Calculated properties

Crystal; Space group; Case; Functional; Calculated band gap [eV]
BaNiO3; P63mc; +1.5% biaxial strain in the (0001) plane; HSE; 3.15
AgCuAl₂S₄; #121; pressure: 20 GPa; SOGGA; 1.69
PdAu₆Al; #139; -; HISS+SOC; 0.00
Mo3Co2NiSi3; P3m1; +1% uniaxial strain along [1-100]; mBEEF; 0.00
InAl₅N₅Sb; #156; -; HSE12s; 0.00
RbKP₆; #125; -; evGW@r²SCAN; 3.08
vacancy-ordered double perovskite Rb₂SeBr₆; -; -; mTASK; 2.81
GeH₃F₂NOS; #2; pressure: 0.5 GPa; r²SCAN+rVV10+SOC; 5.77